- amorphous In-Zn oxide (In:Zn = 1:3), Zn atom (neighbours O at 1.94, 1.95, 2.03 and 2.04 Å; H at 1.85 Å; nearest metal In at 2.85 Å; 1.85 Å from the defect) at interstitial H (charge 0; as H on metal; nearest metals Zn at 1.8 Å, Zn at 2.0 Å, In at 2.3 Å, In at 3.0 Å and Zn at 3.1 Å): HSE06 on r2SCAN geometries (remark: a learned potential made the glass; the structure isn't a minimum in HSE06; this form is never the stable one in HSE06) Ns↑ − Ns↓ in the atom's PAW sphere -0.009 electrons, atomic p spin population (PAW sphere) -0.003 electrons, atomic d spin population ρd within the PAW radius 0.042 electrons
- Al at the Σ9 (221)[1-10] symmetric tilt grain boundary in fcc Ir, most stable site, one solute atom per 0.89 nm²: r²SCAN d_min(Al-Ir) at the Al solute 2.62 Å, Bader charge on the Al solute atom 2.32 e, Voronoi volume of the Al solute 14.2 Å3
- a free-standing (001) film of 4 cation layers cut from monoclinic (P21/c) HfO2, with 2 H2O taken up on each face per 26 Å² cell: PBEsol on r2SCAN+rVV10 geometries (remark: not checked against measurements; sensitive to the arrangement of H) magnitude of the vacuum-level offset between the two faces 0.01 eV
- a-SiO2 (4.1 OH/nm²), reaction Si(OH)(OtBu)3 → C12H27O4Si* + H* (by O-H scission, opening one of the surface's Si-O bonds; Si(OH)(OtBu)3 = tris(tert-butoxy)(hydroxy)silane), in-plane cell area 1.45 nm², pressure of the gas 10 Pa: transition-state theory on rev-vdW-DF2//r2SCAN+rVV10 (remark: this method missed its lab check on sticking probabilities; one patch of a glass that a learned potential made; the slab has a lower form) Arrhenius activation energy Ea with the adsorbed state as initial state, T = 250 °C 1.18 eV, log10 of the rate constant from the adsorbed state in s⁻¹ at 250 °C 1.2, decadic logarithm of the reverse reaction rate constant, k in s⁻¹, at 250 °C 2.6, log10 of the site-normalized forward reaction rate in s⁻¹ at 250 °C, treating the reaction as irreversible -1.4
- hydroxylated α-Al2O3(0001) surface with 15.3 bridging OH groups per nm², band of the O-H stretch of hydrogen-bonded OH bonded to two Al (mixed with the O-H stretch of weakly hydrogen-bonded OH bonded to two Al; the highest in wavenumber of 3 such; one mode per cell) at the reacting site after the step O-H* + SiMe3Cl → O-SiMe3* + HCl, supercell cross-section 1.4 nm²: PBEsol (remark: such values missed their lab check in r2SCAN+rVV10; the product may have lower forms) harm. freq. 3651 cm⁻¹
- CN(ads) layer on TaN(10-11) (ε phase, N-term.), cell cross-section 1.12 nm^2: rev-vdW-DF2 (remark: not checked against measurements; at best metastable in rev-vdW-DF2; a forced packing, past saturation; lies above a mixture of thinner and denser layers in rev-vdW-DF2) average formation energy per adsorbate at a coverage of 11.6 nm⁻², relative to gas-phase CH4, NH3 and H2 2.66 eV
- rock-salt TiC in Fm-3m, F migration by the interstitial mechanism, path: the lowest for long-range travel: RPBE (remark: a rival form or path lies close; not checked against measurements) volume of migration, defined as +∂Em/∂p 2.7 Å3, dE_m/dε for in-plane biaxial strain, (001) plane (ε > 0 in tension, min. over orientations) -221 meV/%, strain derivative of the migration barrier for biaxial strain in the (001) plane (tensile positive), maximum over orientations 20 meV/%, min. dE_m/dε over orientations (uniaxial stress ∥ [100], tensile ε > 0) -89 meV/%, upper limit over orientations of the slope of hopping barrier versus tensile strain, uniaxial loading along [100] 105 meV/%
- Al in Fm-3m, Te on Al's site at the top of the slip by 1/6[11-2] on (111): r²SCAN nearest-neighbour distance of Te at the site closest to the fault plane 2.904 Å, shortest bond length of Te in the bulk-like region away from the fault 2.917 Å, relaxation volume far from the fault 14.1 Å3
- a-InGaZnO (In:Ga:Zn = 3:1:2), O atom (bonded to 2 In and 1 Ga at 1.86 to 2.11 Å), pristine, quenched model 1: LAK on r2SCAN geometries (remark: such values missed their lab check; a learned potential made the glass) ¹⁷O quadrupolar coupling constant C_Q 4.96 MHz
- zinc-blende GeSi in F-43m, ruthenium dopant on a silicon site, ordered crystal model, 1E20/cm3 uncharged defects, 300 K, relaxation-time approx.: r2SCAN + T-matrix and Boltzmann transport (remark: this method missed its lab check; the real, disordered material conducts heat much less well) upper cutoff frequency for 50% of the cumulative phonon thermal conductivity 1.6 THz, phonon mean free path Λ corresponding to a normalized cumulative thermal conductivity of 50% 660 nm
- atomic H adsorbed on Ru/Si-terminated CsCl-type RuSi(110) precovered with 1.2 dmbd per nm², 1.7 nm² cell, dmbd: 2,3-dimethylbutadiene: r2SCAN+rVV10//rev-vdW-DF2 (remark: the same calculation in rev-vdW-DF2 missed its lab check on clean surfaces; the clean surface's cell may differ in width) change in adsorption energy relative to the clean surface (positive = weaker binding) -0.10 eV
- indium on the aluminum site near the interface of a-Al2O3 on a-InGaZn4O7, 5.3 Å into the amorphous Al2O3 from interface 1, at a site bonded to 4 O, Fermi level at the VBM of amorphous InGaZn4O7, against tetragonal In and fcc Al: HISS (remark: one site in one model; a hybrid's energy for a metal is a doubtful reference; not checked against measurements) formation energy, charge state 0 4.48 eV
- interstitial H in amorphous In-Zn oxide (In:Zn = 5:1), mean over 16 sites with 3 In around the hydroxyl's O: HSE06 (remark: a learned potential made the glass; not checked against measurements) lowest single-hop barrier for proton transfer to another O, charge +1 0.67 eV
- reaction COBr(g) + e⁻ → CO⁺(g) + Br⁻(g) + e⁻: B2GP-PLYP-D3(BJ)//ωB97X-D3(BJ) (remark: not checked against measurements) thermochemical threshold at 0 K 10.71 eV
- gas-phase dissociative electron attachment e⁻ + NiF(dmap) → NiF⁻ + dmap, dmap: 1-dimethylamino-2-propoxo: ωB97M-V//ωB97X-D3(BJ) (remark: not checked against measurements; a ground state's spin is unsure; an electronic state is unsure) thermochemical threshold at 0 K 3.11 eV
- wurtzite AlN in P63mc, gold dopant on an aluminum site: HSE06 luminescence band width at room temperature for capture of an electron by the defect with charge -1 0.57 eV